Calculations on Mg4RhNi2Ag (space group R-3m) with DFT (PBEsol) yield a DOS near EF (about ±0.4 eV) of 0.454 states/eV per atom.
With rev-vdW-DF2, we obtain for SSe2Sn2TeZn2 (space group No. 156) (superlattice with 2/2 periodicity) a DOS near EF (about ±0.4 eV) of 0.112 states/eV per atom.
With optB88-vdW, we obtain for CuGa2ZnZr4 (space group No. 166) a DOS near EF (about ±0.4 eV) of 0.717 states/eV per atom.
With r2SCAN meta-GGA, we obtain for Fe3Pd2Pt2Ni (space group I4mm) (1 + 1 superlattice) a DOS near EF (about ±0.4 eV) of 0.624 states/eV per atom, a degree of spin polarisation around EF of -56.22 %, a maximum local spin moment of 3.463 Bohr magnetons and an orbital moment m_orb of the most strongly magnetic element of 0.059 Bohr magnetons.
Calculations on Pd3Se (space group Cmcm) with DFT (PBEsol) yield a DOS near EF (about ±0.4 eV) of 0.619 states/eV per atom and a highest Γ-point phonon frequency of the simulation cell of 264.6 cm⁻¹.
With HSE06 hybrid DFT, we obtain for GeRu2 (space group No. 62) a DOS near EF (about ±0.4 eV) of 0.555 states/eV per atom.
Calculations on InMgPt2 (space group No. 123) with r2SCAN meta-GGA yield a DOS near EF (about ±0.4 eV) of 0.285 states/eV per atom.
With DFT (PBEsol), we obtain for FeCoRuGe (space group P3m1) (3 + 3 superlattice) a DOS near EF (about ±0.4 eV) of 0.850 states/eV per atom, a degree of spin polarisation around EF of -29.49 %, a Voigt–Reuss–Hill shear modulus of 84.15 GPa, a Young's modulus (Voigt–Reuss–Hill average) of 224.3 GPa, a maximum local spin moment of 2.907 Bohr magnetons and a Poisson's ratio (Voigt–Reuss–Hill average) of 0.333.
With TM, we obtain for AsBiGe2Se2 (space group No. 11) (superlattice with 2/2 periodicity) a DOS near EF (about ±0.4 eV) of 0.112 states/eV per atom.
With DFT (PBEsol), we obtain for Ti6SnGeN2 (space group C2/m) (2 + 2 superlattice) a DOS near EF (about ±0.4 eV) of 0.605 states/eV per atom, a Voigt–Reuss–Hill shear modulus of 83.67 GPa, a Young's modulus (Voigt–Reuss–Hill average) of 214.4 GPa, a Poisson's ratio (Voigt–Reuss–Hill average) of 0.281, a speed of sound (longitudinal, polycrystalline) of 6.728 km s⁻¹ and a transverse elastic wave velocity in the polycrystal of 3.711 km s⁻¹.
With DFT (PBEsol), we obtain for Cr5W (space group No. 65) a DOS near EF (about ±0.4 eV) of 0.762 states/eV per atom.
With HSE06 hybrid DFT, we obtain for AlGaIn2Ta2Zr2 (space group No. 99) (superlattice with 3/3 periodicity) (remark: doubtful: differences from other cells or methods may come from unequal k-meshes, smearings or other settings) a DOS near EF (about ±0.4 eV) of 0.353 states/eV per atom.
Calculations on Ag2HgPd4Zn (space group No. 47) (superlattice with 3/3 periodicity) with SOGGA11 yield a DOS near EF (about ±0.4 eV) of 0.276 states/eV per atom.
Calculations on Al3Ga3Ir2Rh4 (space group No. 47) (superlattice with 1/1 periodicity) with DFT-LDA yield a DOS near EF (about ±0.4 eV) of 0.378 states/eV per atom.
With r2SCAN meta-GGA, we obtain for CdCo2Nd (space group No. 51) (remark: doubtful) a DOS near EF (about ±0.4 eV) of 1.035 states/eV per atom.
With rev-vdW-DF2, we obtain for NbMoSe4 (space group R3m) (2 + 2 superlattice) a DOS near EF (about ±0.4 eV) of 0.403 states/eV per atom.
With r2SCAN meta-GGA, we obtain for NiPtCu6 (space group P4/nmm) (2 + 2 superlattice) a DOS near EF (about ±0.4 eV) of 0.382 states/eV per atom.
With MS-B86bl, we obtain for CdHfPd2 (space group No. 225) a DOS near EF (about ±0.4 eV) of 0.552 states/eV per atom.
With DFT-LDA, we obtain for CdCr2Hf4Zn (space group No. 47) (superlattice with 1/1 periodicity) a DOS near EF (about ±0.4 eV) of 1.048 states/eV per atom.
Calculations on UCo4Sn (space group F-43m) with HSE06 hybrid DFT yield a DOS near EF (about ±0.4 eV) of 0.513 states/eV per atom.
Calculations on NaLiTi2S4 (space group P2/m) (1 + 1 superlattice) with r2SCAN+rVV10 yield a DOS near EF (about ±0.4 eV) of 0.523 states/eV per atom.
Calculations on Ca2Rh2SiGeN2 (space group P4mm) (1 + 1 superlattice) with DFT-LDA yield a DOS near EF (about ±0.4 eV) of 0.211 states/eV per atom.
With DFT (PBEsol), we obtain for Au3Mo2Pd3 (space group No. 47) (superlattice with 1/1 periodicity) a DOS near EF (about ±0.4 eV) of 1.083 states/eV per atom.
Calculations on TaMoRh2 (space group P4/mmm) (1 + 1 superlattice) with HSE06 hybrid DFT yield a DOS near EF (about ±0.4 eV) of 0.545 states/eV per atom.